First-principles data

Q: What does the study of doping limits (r2SCAN+rVV10, against HSE06's band edges) give for Bi2GeTe4 (space group R3m)?
A: The n-type doping limit below the conduction band minimum is 0.604 eV and the p-type pinning energy relative to the VBM is 0.06 eV.

Q: What does the study of doping limits (r2SCAN+rVV10, against HSE06's band edges) give for tetragonal AlHg₂AgTe₄ (space group I4̄2m)?
A: The n-type doping limit below the conduction band minimum is 0.13 eV and the p-type pinning energy relative to the VBM is 0.31 eV.

Task: estimate the the study of doping limits (r2SCAN, against HSE06's band edges) result for orthorhombic Mg₃K₂SiP₄ (space group C222).
Answer: n-type doping limit below the conduction band minimum 0.619 eV and p-type pinning energy relative to the VBM 0.48 eV

Task: estimate the the study of doping limits (r2SCAN+rVV10, against HSE06's band edges) result for CaB2C6 (space group Fmm2).
Answer: n-type doping limit below the conduction band minimum -0.57 eV and p-type pinning energy relative to the VBM 0.50 eV

Q: What does the study of doping limits (r2SCAN, against HSE06's band edges) give for orthorhombic barium disilicide?
A: The n-type doping limit below the conduction band minimum is -0.62 eV.

Q: What does the study of doping limits (r2SCAN+rVV10, against HSE06's band edges) give for tetragonal GaInAg₂S₄ (space group I4̄)?
A: The n-type doping limit below the conduction band minimum is 0.27 eV and the p-type pinning energy relative to the VBM is 0.12 eV.

Task: estimate the the study of doping limits (r2SCAN, against HSE06's band edges) result for tetragonal BeMgSi₂P₄ (space group I4̄).
Answer: n-type doping limit below the conduction band minimum -0.21 eV and p-type pinning energy relative to the VBM 0.81 eV

Task: estimate the the study of doping limits (r2SCAN+rVV10, against HSE06's band edges) result for CuIn2PS2 (space group I-4m2).
Answer: n-type doping limit below the conduction band minimum -0.295 eV and p-type pinning energy relative to the VBM 0.44 eV

Task: estimate the the study of doping limits (r2SCAN+rVV10, against HSE06's band edges) result for tetragonal AlIn₂P₃ (space group I4̄m2).
Answer: n-type doping limit below the conduction band minimum -0.23 eV and p-type pinning energy relative to the VBM -0.22 eV

Task: estimate the the study of doping limits (r2SCAN+rVV10, against HSE06's band edges) result for orthorhombic InSbSe₃ (space group Cmc2₁).
Answer: n-type doping limit below the conduction band minimum -0.03 eV and p-type pinning energy relative to the VBM -0.49 eV

Task: estimate the the study of doping limits (r2SCAN, against HSE06's band edges) result for orthorhombic strontium zinc oxide (space group Pnma).
Answer: n-type doping limit below the conduction band minimum 0.13 eV, p-type pinning energy relative to the VBM 0.34 eV and minimum of the electron and hole doping limits 0.13 eV

Q: What does the study of doping limits (r2SCAN+rVV10, against HSE06's band edges) give for orthorhombic TiGeO₄ (space group Cmmm)?
A: The n-type doping limit below the conduction band minimum is -0.78 eV and the p-type pinning energy relative to the VBM is 0.89 eV.

Task: estimate the the study of doping limits (r2SCAN+rVV10, against HSE06's band edges) result for monoclinic HgCu₂GeTeSe₃ (space group Cm).
Answer: n-type doping limit below the conduction band minimum -0.04 eV and p-type pinning energy relative to the VBM -0.06 eV

Q: What does the study of doping limits (r2SCAN, against HSE06's band edges) give for ZnInAlSe4 (space group I-4)?
A: The n-type doping limit below the conduction band minimum is 0.19 eV, the p-type pinning energy relative to the VBM is 0.95 eV and the max(n-type doping limit below CBM, p-type doping limit above VBM) is 0.95 eV.

Q: What does the study of doping limits (r2SCAN+rVV10, against HSE06's band edges) give for hexagonal SnLiN (space group P6₃mc)?
A: The n-type doping limit below the conduction band minimum is 0.39 eV.

Task: estimate the the study of doping limits (r2SCAN+rVV10, against HSE06's band edges) result for KNa5P2 (space group Immm).
Answer: n-type doping limit below the conduction band minimum -1.245 eV and p-type pinning energy relative to the VBM 0.73 eV